formula; symmetry; functional; result
F₃NY₂; P2/c; DFT (r2SCAN); "calculated density 4.90 g/cm3; E_coh per atom 6.18 eV per atom"
As₂PdS₄; C2/c; r2SCAN+rVV10; theoretical direct band gap 1.22 eV